Computed values

rev-vdW-DF2 predicts that cyclo[C(CHC)CCCHCH] adsorbed on Ru(10-15) precovered with 8.9 O per nm² (1.35 nm² cell) (remark: the layer rearranges into a higher form than its reference, and a lower one may exist; the search may have missed a lower arrangement of the layer) has a shortest interfacial C–Ru bond, adsorbate C to surface Ru of 2.01 angstrom and a longest C–C bond in the adsorbed species of 1.48 angstrom.

rev-vdW-DF2 predicts that CH2C(CH)O/RuAl(110) with mixed Al/Ru termination has a shortest interfacial C–Ru bond, adsorbate C to surface Ru of 2.05 angstrom, a shortest interfacial C–Al bond, adsorbate C to surface Al of 2.44 angstrom, a shortest interfacial O–Al bond, adsorbate O to surface Al of 1.83 angstrom, a longest intra-adsorbate C-H bond length of 1.10 angstrom, a longest C–C bond in the adsorbed species of 1.47 angstrom and a C-O bond length of the adsorbed species of 1.35 angstrom.